Simulation summary

1. α-cristobalite SiO2(101) with single silanols (one OH per surface Si) at 4.9 per nm², reaction O-Fe(C5H5)* + H2O + H2O → O-Fe(OH)* + CpH + H2O (co-reactant's ligand exchange; following O-H* + FeCp2 → O-Fe(C5H5)* + CpH; the grafted Fe is bonded to one O and one OH of the surface), slab model with a 1.63 nm² lateral cell: RPBE//r2SCAN+rVV10 (remark: r2SCAN+rVV10 missed its lab check on barriers) energy barrier measured from the adsorbed state 0.91 eV, relative energy of the transition state (zero = separated reactants) 0.31 eV, reverse barrier from the adsorbed products 1.38 eV, overall kinetic barrier for reaction and desorption (largest cumulative climb between any state and a later one) 1.17 eV
2. Sc(Me-amd)Cp2 adsorbed on Al/Sc-terminated Al3Sc(111) precovered with 10.3 Sc per nm², 2.03 nm² cell, Me-amd: N,N'-dimethylacetamidinate: r2SCAN+rVV10//rev-vdW-DF2 (remark: the same calculation in rev-vdW-DF2 missed its lab check on clean surfaces; may include the slab's own magnetism; the program warned about an electronic state; an adsorbate's ring lies on the surface, and has nearly left its metal; an adsorbed state may be short-lived; it may split as it lands) adsorption energy E_ads (negative = bound) -4.17 eV
3. AlN (aluminium nitride), substitutional Ti impurity at the Al site (Ti_Al), charge 0, spin 1/2, about Cs symmetry, nucleus: Al with 4 N at 1.86 to 1.90 Å, 3.17 Å from the atom with the most spin, mean of 2 alike: PBEsol on HSE06 geometries quadrupole coupling constant CQ(²⁷Al) 1.94 MHz, atomic spin population (Voronoi partitioning) 0.007 electrons
4. the reaction SiH3N(CH3)2* → N(CH3)2* + SiH3* on Co/Si-terminated CoSi(100) precovered with 3.4 CO per nm², 1.17 nm² cell: harmonic transition-state theory on r2SCAN+rVV10//rev-vdW-DF2 (remark: the same calculation in rev-vdW-DF2 missed its lab check on clean surfaces' barriers; an adsorbed state may be short-lived; it may split as it lands; the energy of spin polarization is rev-vdW-DF2's; only an estimate, as no saddle converged; the slab's lower magnetic state isn't used; may be too fast, as any rise to the separated fragments isn't counted) log10 of the forward rate constant in s⁻¹ at 200 °C 0.2, log10 of the forward rate constant in s⁻¹ at 300 °C 2.5, log10 of the forward rate constant in s⁻¹ at 400 °C 4.2
5. N2H4* dissociation to NH2NH* and H* on the Ir(111) surface with 1.2 preadsorbed EtCp ligands per nm², slab area 1.61 × 10⁻¹⁴ cm² per cell: harmonic transition-state theory on rev-vdW-DF2 (remark: this method missed its lab check on clean surfaces' barriers) log10 of the forward rate constant in s⁻¹ at 200 °C 6.1, log10 of the forward rate constant in s⁻¹ at 300 °C 7.1, log10 of the forward rate constant in s⁻¹ at 400 °C 7.8, log10 of the reverse reaction rate per site in s⁻¹ at unit coverages and 300 °C 6.0
6. (CH3)3CN-precovered Mo(321) (3.0 (CH3)3CN per nm²) with adsorbed HCOOH, slab area 1.67 × 10⁻¹⁴ cm² per cell: r2SCAN+rVV10//rev-vdW-DF2 (remark: the same calculation in rev-vdW-DF2 missed its lab check on clean surfaces; the layer rearranges into a lower form than its reference; the search may have missed a lower arrangement of the layer) adsorption energy E_ads (negative = bound) -1.69 eV
7. Al3Ti (titanium trialuminide) (space group I4/mmm, tetragonal), unsupported Ø 0.86 nm nanowire with [110] axial orientation, made, Al3Ti-type (D022), 20 atoms per axial period, composition Al15Ti5, 300 K, transport along the wire: r2SCAN meta-GGA (remark: not checked against measurements; magnetic here, unlike the bulk, perhaps spuriously; a lower magnetic state may have been missed) ballistic conductance Gb with EF shifted by -0.2 eV 3.15 G₀, ballistic conductance Gb with EF shifted by -0.1 eV 3.26 G₀, ballistic conductance Gb with EF shifted by +0.1 eV 3.05 G₀, ballistic conductance Gb with EF shifted by +0.2 eV 3.96 G₀
8. AlH(CH3)2(ads) → Al(CH3)2(ads) + H(ads) on Al-terminated RuAl(100) at an EtCp precoverage of 2.5 nm⁻², slab area 1.61 × 10⁻¹⁴ cm² per cell: optB88-vdW//rev-vdW-DF2 (remark: the same calculation in rev-vdW-DF2 missed its lab check on clean surfaces' barriers; the layer rearranges into a higher form than its reference, and a lower one may exist; an adsorbed state may be short-lived; the search may have missed a lower arrangement of the layer) reverse reaction barrier with respect to separately adsorbed products 0.49 eV
9. substitutional P on an Si site at the coincidence interface between Pnma NiSi(010) and bilayer graphene, solute coverage of one atom per 1.13 nm², surface unit cells matched 4:21, relative rotation 12.6°, 2.4% and 1% strain on graphene: r2SCAN+rVV10 (remark: not checked against measurements; an idealized interface, with no sites tried inside the graphene) segregation energy at the most stable site, relative to a substitutional site in bulk NiSi (negative = favorable segregation) -0.74 eV
10. Si3H8 on Si-terminated TaSi2(10-12) with 3.9 preadsorbed N(CH3)2 per nm², slab area 1.53 × 10⁻¹⁴ cm² per cell: RPBE//rev-vdW-DF2 (remark: the same calculation in rev-vdW-DF2 missed its lab check on clean surfaces; an adsorbed state may be short-lived; it may split as it lands; it binds differently on the clean surface) change in adsorption energy relative to the clean surface (positive = weaker binding) 0.48 eV
11. Ni3Si (trinickel silicide) (space group Pm-3m, cubic), cleavage along the (100) plane, Cu₃Au-type, interplanar spacing 1.73 Å at the cut, Ni/Si mixed layer exposed on one fracture surface, Ni layer on the other: r2SCAN meta-GGA (remark: r2SCAN probably overstates the clean faces' magnetism) largest site magnetic moment with the two halves pulled rigidly apart by 3.6 Å 0.49 Bohr magnetons, maximum local magnetic moment at large rigid separation 0.49 Bohr magnetons
12. edge-site Si(OH)F-Si bond of a Si10 cluster model of H-terminated Si(100), oxidized in water by a H2O2 + HCl mixture, stepwise oxidation by 1 molar preassociated etchant with 3 added explicit waters: LC-ωPBE-D3(BJ)/SMD//B3LYP-D4 (remark: this method missed its lab check) ΔG‡(25 °C, largest rise from reactants or any earlier minimum) 86.7 kJ/mol, log10 of the Eyring rate constant per bond (s⁻¹) at 25 °C and 1 M preassociated etchant -2.4
13. 4H-carborundum (space group P6_3mc, hexagonal), substitutional Cl impurity at the C site neighboring a substitutional vanadium impurity at the Si site, on the quasi-cubic site of C and the quasi-cubic site of Si, net spin 3 μB at charge +1 and 2 μB at charge 0: HISS (remark: the spin is unsure) configuration-coordinate difference ΔQ between the q = +1 and q = 0 equilibrium geometries 1.09 amu^½ Å, maximum atomic displacement between charge states +1 and 0 0.13 Å
14. non-crystalline SnO2, reaction Sn-O + H2O → Sn-OH + H-O of one molecule with one Sn-O bond, in the activated complex formed at one typical 2.05 Å bond, where the attacked Sn has 6 O ligands and the departing O binds 3 Sn at 102° and 130° to that bond: r2SCAN+rVV10 (remark: a learned potential made the glass; other bonds change too; the attacked bond doesn't fully break) partial charge of the attacked tin from Bader analysis 2.54 e, QTAIM charge of the leaving O atom -1.33 e, Bader charge of the oxygen from the molecule -1.32 e, Bader effective charge of the H atom that undergoes transfer 0.67 e
15. amorphous mixed oxide of indium, gallium and zinc in the atomic proportions 3:2:1, O atom (bonded to 1 In, 1 Ga and 1 Zn; to 2 In and 2 Zn without the defect; 3.18 Å from the defect) at an O vacancy (charge +2; the missing O was bonded to 1 In and 2 Ga; nearest metals In at 1.9 Å, Ga at 2.2 Å, Ga at 2.7 Å, Ga at 3.4 Å and Ga at 3.5 Å): HSE06 on r2SCAN geometries (remark: such values missed their lab check; a learned potential made the glass; includes a lasting rearrangement of the glass) ¹⁷O C_Q 5.03 MHz
16. amorphous In-Ga-Zn oxide (In:Ga:Zn = 2:1:1), O atom (bonded to 2 In, 1 Ga and 1 Zn; 2.78 Å from the defect) at an O vacancy with one H 3.7 Å away (charge -1; as H on metal; the missing O was bonded to 1 In, 1 Ga and 1 Zn; the metals nearest to the vacant site are In at 2.2 Å, In at 2.6 Å, Ga at 3.3 Å, Zn at 3.6 Å and Ga at 3.8 Å): r2SCAN meta-GGA (remark: not checked against measurements; a learned potential made the glass; it may ionize in a larger cell; metals trap two of the electrons, and in HSE06 such forms are almost never as stable as charge +1; includes a lasting rearrangement of the glass; without the cell's charged background, about 0.2 eV higher per unit of positive charge; with the core hole its sign may differ) initial-state O 1s core-level binding energy shift relative to the O average in the defect-free film -0.17 eV, initial-state chemical shift of the O 1s XPS binding energy from the same atom's defect-free value 0.11 eV